Simulation summary

crystal & space group & system & theory & remark & result \\
\hline
CaAuAs & P63/mmc & (10-10) in-plane biaxial strain of +1% & PET-OMat-S (machine-learned potential) & - & lowest q = 0 optical phonon frequency ν_opt (minus sign if imaginary) -31.53 1/cm \\
Hf3WO8 & C222 & - & DFT-LDA & doubtful: a missing or small moment may come from starting with too little spin, or none & D(E) averaged from about 0.4 eV below to about 0.4 eV above EF 0.545 states/eV per atom \\
Sn3CGe2 & I-4m2 & - & DFT (PBEsol) & - & volume 23.8 A^3/atom \\
PbSnO3 & P4mm & - & r2SCAN meta-GGA & doubtful & c-axis lattice parameter 4.119 Å \\
NbZrN2 & P3m1 & strained +1.5% in shear between [0001] and [1-100] & DFT (PBEsol) & - & mean nearest-neighbour distance 2.034 Å; shortest N–neighbor distance in the first coordination shell 1.987 Å; longest N bond length in the first coordination shell 2.133 Å \\
Al2PSb & R3m & - & PET-OMAD-S (machine-learned potential) & - & lowest q = 0 optical phonon frequency ν_opt (minus sign if imaginary) 70.78 1/cm \\
CoPt2NiSi2 & R3m & - & WC & - & D(E) averaged from about 0.2 eV below to about 0.2 eV above EF 0.673 states/eV per atom \\
Li2Ni3NbO8 & P63mc & (0001) in-plane biaxial strain of -4.5%, no out-of-plane cell relaxation & DFT (PBE) & doubtful: the average over energy may be far from the value at the Fermi level itself, and can even change the other way & D(E) averaged from about 0.4 eV below to about 0.4 eV above EF 0.375 states/eV per atom; spin polarization near the Fermi level 83.14 % \\